[PET-OMAD-S (machine-learned potential)] stannite-type Cu2CdSnTe4: volume = 30 Å³/atom
[r²SCAN] Ba2SrSb2 (space group P-3m1): energy of formation = -1.2 eV/atom
[HSE06] Y2Cu4Pb5 (space group #139): computed band gap = 0.0 eV
[LDA] Pb3Hg2Se5 (space group #166): density of states within about 0.2 eV of the Fermi level = 0.057 states/eV per atom
[r²SCAN] MgLa2SiSe6 (space group #148): hole mass (harmonic mean over directions) = 0.456 m_e
[r2SCAN+SOC] TiW2Al2 (space group #127): energy of formation = -0.1 eV/atom
[GGA-PBEsol] RbKBrI (space group P4/mmm): lattice constant a = 4.892 Å, lattice constant c = 7.034 Å, density = 3.269 g/cm³, mean distance to the nearest neighbour = 3.459 Å, shortest distance from K to its first shell of neighbours = 3.459 Å, longest distance from K to its first shell of neighbours = 3.517 Å
[GGA-PBEsol] CuMn2InTe4 (space group I-42m): mean electron mass = 0.65 m_e
[PET-OMAD-S (machine-learned potential)] LiIn2Te3I (space group Cm) (remark: without LO-TO splitting): top optical phonon = 330 cm-1
[GGA-PBEsol] Zr3IrCo2 (space group #164): density = 9.927 g/cm³, mean distance to the nearest neighbour = 2.716 Å, lattice constant a = 4.519 Å, lattice constant c = 11.04 Å, mean distance from the Zr site to its first shell of neighbours = 2.903 Å
[PET-OMat-S (machine-learned potential)] Ba4Cu8SnBiAs6 (space group #121): elastic constant C44 = 36.05 GPa, Poisson's ratio (Hill average) = 0.295, longitudinal speed of sound in a polycrystal = 3.819 km/s, transverse speed of sound in a polycrystal = 2.059 km/s, elastic Debye temperature = 246.4 K
[HSE06] δ-tripotassium hexafluoroaluminate, (001) plane strained biaxially by +1%: density = 2.632 g/cm³, mean distance to the nearest neighbour = 2.136 Å, shortest distance from F to its first shell of neighbours = 1.809 Å, longest distance from F to its first shell of neighbours = 1.821 Å, strain normal to the (001) plane = -0.339 %
[HSE06] CuMnZrS4 (space group #74): largest spin moment on one atom = 4.169 μB
[HSE06] MnGeF4 (space group R-3m): largest spin moment on one atom = 4.532 μB
[r2SCAN+rVV10] ScInGaCoO6 (space group R3): energy of formation = -2.3 eV/atom
[GAM] NiSiP2 (space group P-4m2), +0.5% biaxial strain in the (001) plane: volume = 17 Å³/atom
[SG4] VMo3 (space group #225): volume = 15 Å³/atom
[r²SCAN] Nb2Mo5Co (space group #47): density = 9.604 g/cm³, mean distance to the nearest neighbour = 2.695 Å, lattice constant a = 3.183 Å, lattice constant b = 4.442 Å, lattice constant c = 8.858 Å, mean distance from the Nb site to its 14 nearest neighbours = 2.911 Å
[MACE-MPA-0 (machine-learned potential)] Mg4Pt2GaSn (space group #187): elastic constant C44 = 35.50 GPa, Poisson's ratio (Hill average) = 0.316, longitudinal speed of sound in a polycrystal = 4.190 km/s, transverse speed of sound in a polycrystal = 2.172 km/s, elastic Debye temperature = 271.4 K
[vdW-DF-C09] Hf2TaMoGe2 (space group #26): computed band gap = 0.0 eV
[r2SCAN+SOC] ordered SrMgSi0.5Ge0.5 (space group #46) (remark: doubtful: it includes the strain energy of another functional's geometry): energy of formation = -0.6 eV/atom
[GFN1-xTB (tight binding)] 21H-SiC (space group P3m1), +3% biaxial strain in the (0001) plane, other dimensions held: computed band gap = 2.0 eV; vs measured: unstrained SiC (phase not stated): band gap 2.9 eV
[GGA-PBEsol] Ba2TiSnO6 (space group #123), shear strain of +1.8% between the [001] and [110] directions: mean electron mass = 0.39 m_e
[GGA-PBEsol] La2Ir3AlSi4 (space group P-4m2), at 1.5 GPa: density of states within about 0.2 eV of the Fermi level = 0.647 states/eV per atom
[GGA-PBEsol] Y2ErZn6Al6 (space group #69): computed band gap = 0.0 eV
[GGA-PBEsol] Au7AgCoSn3 (space group Imm2) (remark: doubtful): net moment = 0.1 μB/atom
[LDA] C6H4FNO (space group #4) (remark: doubtful: it includes the strain energy of another functional's geometry): energy of formation = -0.2 eV/atom
[EAM (force field)] Co4Pd (space group #166): shear modulus (Hill average) = 59.05 GPa, Young's modulus (Hill average) = 159.5 GPa, elastic constant C11 = 275.4 GPa, elastic constant C12 = 135.6 GPa, elastic constant C13 = 118.6 GPa, elastic constant C33 = 301.9 GPa
[rigid-ion Morse (force field)] ordered Sr0.8Ba0.2O (space group #87) (remark: without LO-TO splitting): top optical phonon = 422 cm-1
[r²SCAN] AlGa3P2As2 (space group Cm): volume = 22 Å³/atom
[HISS] LaMo2SiGeC (space group #99): computed band gap = 0.0 eV
[r²SCAN] IrAgCu2Co4 (space group #156): net moment = 1.0 μB/atom